| crystal | space group | functional | remark | result |
|---|---|---|---|---|
| LuLaH2O2S2 | Pm, no. 6 | HSE06+BSE | doubtful | Eb^exc of the direct-exciton ground state 0.488 eV; refractive index at 589 nm including excitonic effects 2.323 |
| SiH3F | P21/c | HSE06+BSE | - | Eb^exc of the direct-exciton ground state 2.487 eV; photon energy of the first optically allowed exciton resonance 5.286 eV; refractive index at 589 nm including excitonic effects 1.597 |